Calculated properties

Ga8P3As5 in Cm, neutral arsenic monovacancy (V_As) (site 5 of 5), calculated in a cell of 32 atoms by r2SCAN → mean outward shift of the defect site's first shell of neighbours -0.138 Å, largest shift of a host atom 0.506 Å
Hf2Ti2Ni4Si3Ge in Cm by PBEsol → energy of mixing from HfTiNi2Si2 and HfTiNi2Ge2 in the R3m structure 3.035 meV/atom
Mg2IrAl3 in R-3m, silver substitutional on iridium (Ag_Ir), site fraction 1/8 by LDA (remark: doubtful: it includes the strain energy of another functional's geometry) → substitution energy 1.9 eV
corundum-type In2O3 in R-3c, rhenium substitutional on indium (Re_In), site fraction 1/16 by HSE06 (remark: doubtful: the moment doesn't fit the electron count, so bands are partly filled on this k-mesh) → calculated widest gap near the Fermi level 1.641 eV, calculated gap between filled and empty levels 0.000 eV, net spin moment of the cell 3 μB, largest spin moment on one atom 2.609 μB; vs experiment: undoped In2O3 (corundum type, R-3c): band gap = 3.0 eV (approximate)
In5P3S3 in Pm by HSE06 → calculated widest gap near the Fermi level 1.762 eV, calculated gap between filled and empty levels 1.762 eV
Te3SeO8 in C2 by MACE-MPA-0 (machine-learned potential) → energy of formation -1.1 eV/atom
Tl4In3GaC6 in Pm by PBEsol (remark: doubtful: the cell and its end members may not have kept one structure) → energy of mixing from In3Ga5C6 and Tl5In3C6 in the Pm structure 23.20 meV/atom
Ag9Cu3Sn4 in Pm by PBEsol (remark: doubtful) → density of states within about 0.4 eV of the Fermi level 0.286 states/eV per atom
chalcopyrite CuGaSe2 (110) surface, film 4.0 angstroms in thickness by LDA+U → electron affinity 4.1 eV; vs experiment: CuGaSe2 (I-42d): electron affinity = 4 eV
InBi in P4/nmm, aluminum substitutional on indium (Al_In), site fraction 1/16 by PBEsol → density of states within about 0.4 eV of the Fermi level 0.357 states/eV per atom
SrCa3Au4 in P4/mmm, neutral hydrogen interstitial defect (H_i), calculated in a cell of 32 atoms by vdW-DF2 → density of states within about 0.4 eV of the Fermi level 0.591 states/eV per atom
open-framework Si (Si24) in Cmcm, substitutional selenium (Se_Si) (site 1 of 3), site fraction 1/36 by revTPSS (remark: doubtful) → net spin moment of the cell 0.261 μB, largest spin moment on one atom 0.020 μB
Pd5Sn (100) surface in C2/m, film 8.3 angstroms in thickness by PBEsol → density of states within about 0.2 eV of the Fermi level 0.990 states/eV per atom
Zr4PtGa (101) surface in P4/mcc, film 8.4 angstroms in thickness by HSE06 (remark: doubtful: it includes the strain energy of another functional's geometry) → surface energy 1.8 J/m2
SnSi4C2Ge3 in Cm, neutral carbon antisite on the silicon site (C_Si) (next to 1 C), calculated in a cell of 30 atoms by r2SCAN → density of states within about 0.4 eV of the Fermi level 0.137 states/eV per atom
Ag5Al7 in P2/m, neutral silver monovacancy (V_Ag) (next to 6 Ag and 6 Al), supercell size: 24 atoms, chemical potential limit: Al-rich by HSE06 (remark: doubtful: it includes the strain energy of another functional's geometry) → defect formation energy 0.6 eV
HfNAt in Pmmn, nanosheet, 1-layer slab by HSE06+D3 → calculated band gap 2.0 eV
LaCo2P2 (100) surface in P4/nmm, film 8.0 angstroms in thickness by r2SCAN (remark: doubtful) → density of states within about 0.2 eV of the Fermi level 0.501 states/eV per atom, largest spin moment on one atom 0.000 μB, spin polarisation near the Fermi level -12.71 %
HfPtPdCu (100) surface in I-4m2, film 5.9 angstroms in thickness by r2SCAN → density of states within about 0.2 eV of the Fermi level 0.807 states/eV per atom
SnGe6Se3Te4 in Cm, neutral tellurium monovacancy (V_Te) (site 1 of 4), calculated in a cell of 42 atoms by r2SCANh → calculated widest gap near the Fermi level 0.359 eV, calculated gap between filled and empty levels 0.359 eV
Ba6Ni2S3O5 in C2 by PET-OMat-S (machine-learned potential) → shear modulus (Hill average) 17.99 GPa, Young's modulus (Hill average) 47.62 GPa, highest zone-centre vibration of the computed cell 544.7 cm⁻¹, Poisson's ratio (Hill average) 0.324, longitudinal speed of sound in a polycrystal 3.789 km/s, transverse speed of sound in a polycrystal 1.933 km/s
RuSe2 in C2/m, nanosheet, 1-layer slab by r2SCAN+D3(BJ) → cleavage energy 0.5 J/m2
KLuO2 in P63/mmc, neutral hydrogen interstitial defect (H_i), calculated in a cell of 32 atoms by LDA → calculated widest gap near the Fermi level 2.823 eV, calculated gap between filled and empty levels 0.000 eV
Sc3NiZn2 (100) surface in Cmmm, film 11.6 angstroms in thickness by LDA (remark: doubtful: it includes the strain energy of another functional's geometry) → surface energy 1.4 J/m2
Ca2MgWN4 (010) surface in Pmn21, film 12.8 angstroms in thickness by HSE06 → calculated band gap 2.4 eV
GaAl2P2As in Cm, neutral phosphorus monovacancy (V_P) (next to 3 Al and 1 Ga), 36-atom supercell, elemental reference states by vdW-DF3-opt2 (remark: doubtful: it includes the strain energy of another functional's geometry) → defect formation energy 3.9 eV
ZnTiNb2O8 in P2 by OFR2 → calculated widest gap near the Fermi level 2.629 eV, calculated gap between filled and empty levels 2.629 eV
MnCo4Ga5 (110) surface in P4/mmm, film 5.9 angstroms in thickness by LDA → work function 4.9 eV
CsH6AsC2Se2 in C2/c, neutral arsenic monovacancy (V_As), calculated in a cell of 48 atoms by DD-RSH-CAM → calculated widest gap near the Fermi level 3.108 eV, calculated gap between filled and empty levels 3.108 eV, net spin moment of the cell 1 μB, largest spin moment on one atom 0.210 μB
Cr2InSe4 in I41/amd by PBEsol → density of states within about 0.4 eV of the Fermi level 0.374 states/eV per atom, spin polarisation near the Fermi level 22.64 %, largest spin moment on one atom 3.061 μB
Ta5Nb3Co8 in Cm by r2SCAN → mean distance from Ta to its 7 nearest neighbours 2.570 Å, mean distance from Nb to its 7 nearest neighbours 2.572 Å
Nb4GeC2Sb (11-20) surface in P-6m2, film 6.5 angstroms in thickness by vdW-DF2 → work function 4.0 eV